Formula	Case	Functional	Remark	Quadrupole coupling C_Q of ⁷¹Ga [MHz]
amorphous InGaZnO4 (a-InGaZnO4)	Ga atom (bonded to 5 O at 1.86 to 2.27 Å), pristine, quenched model 8	LAK on r²SCAN geometries	such values missed their lab check; a learned potential made the glass	-19.5